Computed values

Q: What does r²SCAN give for interstitial B in alpha-quartz SiO2 (space group P3221) (net spin 1 μB at charge 0 and 0 μB at charge -1, in a metastable form at charge -1) (remark: one charge is never the lowest (negative U); a lower electronic state was found; one vibration describes it poorly; such barriers missed their lab check, and real ones can be far lower)?
A: The classical electron capture barrier at charge 0 from the configuration coordinate diagram is 0.20 eV, the Marcus barrier for electron capture in charge state 0 is 0.07 eV and the Marcus barrier for hole capture in charge state -1 is 0.92 eV.

Q: What does HSE06 ΔSCF give for an O atom (bonded to 2 Zr at 2.01 to 2.25 Å and 1 Hf at 2.08 Å; 2.4 Å from the defect's centre; 3.1 Å into the orthorhombic Hf0.5Zr0.5O2 from the interface) at an O vacancy (charge +2; 4.5 Å into the orthorhombic Hf0.5Zr0.5O2 from the interface) in a stack of orthorhombic Hf0.5Zr0.5O2(100) film on an amorphous SiO2 substrate (remark: atoms' shifts narrowly missed their lab check; one small model of the interface; the alloy is an ordered stand-in; includes a wider rearrangement of the stack)?
A: The O 1s core-level binding-energy shift relative to the mean line inside the defect-free orthorhombic Hf0.5Zr0.5O2 is 0.14 eV.

Q: What does r²SCAN give for an O atom (bonded to 2 In and 2 Zn; to 2 In and 3 Zn without the defect; 3.76 Å from the defect) at interstitial H (charge -1; as H on metal; nearest metals In at 1.8 Å, In at 2.0 Å, Zn at 2.9 Å, Zn at 3.1 Å and In at 3.4 Å) in amorphous In-Zn-O with In:Zn = 2:1 (remark: not checked against measurements; a learned potential made the glass; usually not the lowest form at this charge; without the cell's charged background, about 0.2 eV higher per unit of positive charge; with the core hole its sign may differ)?
A: The initial-state O 1s core-level binding energy shift relative to the O average in the defect-free film is 0.11 eV and the initial-state oxygen 1s core-electron binding energy minus that of the same atom without the defect is 0.22 eV.

Q: What does HSE06 on r2SCAN geometries give for an O atom (bonded to 3 Ga at 1.87 to 1.99 Å) in amorphous indium gallium zinc oxide with an atomic ratio of In:Ga:Zn = 1:4:1 (defect-free quenched configuration #3) (remark: such values missed their lab check; a learned potential made the glass)?
A: The electric quadrupole coupling constant C_Q of the O-17 nucleus is 6.32 MHz.